[r2SCAN+rVV10] clean Pt(111), reaction [C2H4O]H* + MoO2Cl2 → [C2H4O]MoO2Cl* + HCl at a full inhibitor layer of ethanol (bound by EtOH → C2H5O* + ½ H2; 4.2 per nm²), less one molecule per cell,, 1.67 nm² cell (remark: an unconfirmed saddle): reacting H-Cl distance at the transition state = 1.47 Å, reacting Mo-O distance at the transition state = 2.03 Å, reacting O-H distance at the transition state = 1.31 Å, reacting Mo-Cl distance at the transition state = 2.88 Å
[scalar-relativistic ωB97M-V] neutral K atom interacting with a neutral W atom in vacuum, lowest electronic state found, head-on collision, by centre-of-mass energy (remark: not checked against measurements; lacks spin-orbit coupling, which matters here): minimum approach distance at an energy of 1 eV = 2.174 Å, minimum approach distance at an energy of 3 eV = 1.961 Å, minimum approach distance at an energy of 10 eV = 1.662 Å, minimum approach distance at an energy of 30 eV = 1.385 Å, minimum approach distance at an energy of 100 eV = 1.086 Å
[transition-state theory on r2SCAN+rVV10] clean Mo(110), MoCl5 adsorbed on a full inhibitor layer of 3-hexyne (bound by hexyne → C6H9* + ½ H2; 3.3 per nm²), less one molecule per cell,, 1.54 nm² cell, gas at 10 Pa (remark: not checked against measurements; with estimated vibrations): log10 of the equilibrium site occupancy (fraction of sites) by the intact molecule at 400 °C, neglecting reactions = 0.0
[rev-vdW-DF2] single Cl-for-Ti substitution 4.2 Å under the Al-terminated (110) face of γ-phase TiAl, indices of the four-atom cell (remark: this method missed its lab check on pure metals): Cl_Ti defect formation energy with chemical potentials fixed by gas-phase HCl minus ½ H2 for Cl and the elemental solid for Ti = 1.98 eV
[r2SCAN+rVV10] AlCl3 adsorbed on Si(110), with one H on each top Si atom, coverage 0.80 per nm², intact (remark: not checked against measurements): adsorption energy per half Al2Cl6 molecule consumed, free Al2Cl6 as reference = 0.06 eV
[r2SCAN+rVV10] multilayer WSe2 with 4 layers in AbA–BcB–CbC–BcB registry, sites lettered from the bottom, anions in capitals (remark: not checked against measurements): interlayer E_bind (per interface) = 22.25 meV/Å², change in electrostatic potential from the bottom vacuum to the top vacuum = -48.5 mV, OOP 2D polarization (positive when pointing up) = -0.429 pC/m
[B3LYP-D4/C-PCM] second transition state in the aqueous cleavage of the Si-O bond of Si(CH3)2(OH)-OH (a cluster model of a low-k organosilicate) by HF, 3 further explicit waters, etchant at 1 mol/L, associative path; at this point: Si-O breaks and 2 H transfers: length of the Si–O bond to the leaving group = 1.851 Å, imaginary frequency magnitude = 738 cm⁻¹
[harmonic transition-state theory on rev-vdW-DF2] the reaction CH3CH* → CH3* + CH* on Si-terminated tetragonal WSi2(112) (remark: this method missed its lab check on barriers; the surface itself rearranges): log10(kf/s⁻¹) at 200 °C = -5.7, log10(kf/s⁻¹) at 300 °C = -2.4, log10(kf/s⁻¹) at 400 °C = 0.0, log10 of the reverse rate constant in s⁻¹ at 300 °C, per site at unit coverages = -10.3
[r2SCAN ΔSCF on r2SCAN+rVV10 geometries] clean AlN(10-10) slab, surface Al atom (bonded to 3 N, and to N of the adsorbate; level with the adsorbate-free surface's top heavy atom; one of 3 alike) beside the adsorbed product of the step Hf(NMe2)4 → Hf(NMe2)3* + NMe2*, coverage 1.08 per nm² (remark: its lab check passed, but had no case like this; the product may have lower forms): Al 2p3/2 core-level shift with respect to the substrate line = 0.42 eV, Al 2p3/2 CLS in the initial-state approximation, relative to the substrate peak = 0.39 eV, final-state component of the Al 2p3/2 CLS (referenced to the substrate line) = 0.03 eV
[PBE0-D3(BJ)] gaseous AsMe3: As-C bond length (central atom to ligand) = 1.963 Å, intrinsic atomic orbital (IAO) charge of the central As atom = 0.56 e, net Bader charge on the As center = 0.91 e
[HSE06-D3(BJ)//r2SCAN+rVV10] bare InP(110), reaction Zn (adatom) + In (top layer) → Zn (top layer) + In (adatom) (an adatom's exchange into the top layer), 1.47 nm² cell (remark: not checked against measurements): reaction energy (negative = exothermic) = -0.34 eV
[PBE0-D3(BJ)//ωB97X-D3(BJ)] the gas-phase dissociation YCl2(NEtMe) → YCl(NEtMe) + Cl (remark: not checked against measurements): bond dissociation energy at 0 K = 5.30 eV
[r2SCAN on r2SCAN+rVV10 geometries] clean NiAl(110) slab, C atom (bonded to O and Ni; one of 2 alike) of intact adsorbed Ni(CO)4, coverage 1.08 per nm² (remark: partly dissociated, with a bond stretched by over 18%; at best metastable, as a reacted form is lower): ground-state Bader charge of C = 0.98 e, C Bader charge (core-hole state, incl. hole charge) = 0.33 e, adsorbate Bader electron gain in the core-hole state (overstates charge transfer) = 0.95
[r2SCAN] the bcc Mo(110) / 3 atomic planes of Ta-terminated rock-salt TaN(111) / bcc W(110) junction, listed from the bottom up, matched at 6:5:6 surface cells, strained by up to 1.1%, each crystal's close-packed rows turned from the last one's by 19° then 19° (remark: an idealized interface): interfacial interlayer distance at the upper TaN/W interface = 2.41 Å, d_min(N-W) between the TaN and the top W = 3.69 Å, d_min(Ta-W) between the TaN and the top W = 2.64 Å
[scalar-relativistic r2SCAN] neutral Mg atom interacting with a neutral Hf atom in vacuum, lowest electronic state found, relative to the separate atoms (remark: not checked against measurements; lacks spin-orbit coupling, which matters here): interaction energy at a separation of 0.9 Å = 159.0 eV, interaction energy at a separation of 1 Å = 106.0 eV, interaction energy at a separation of 1.1 Å = 70.67 eV, interaction energy at a separation of 1.2 Å = 47.42 eV, interaction energy at a separation of 1.3 Å = 32.27 eV, interaction energy at a separation of 1.4 Å = 22.43 eV
[HSE06 on r2SCAN geometries] amorphous In2O3, O atom (bonded to 3 In; 3.18 Å from the defect) at an O vacancy holding two H (charge +2; as one H on metal and a hydroxyl; the missing O was bonded to 4 In; nearest metals In at 2.0 Å, In at 2.1 Å, In at 2.7 Å, In at 2.8 Å and In at 3.8 Å) (remark: such values missed their lab check; a learned potential made the glass): ¹⁷O NMR quadrupolar coupling parameter C_Q = 5.64 MHz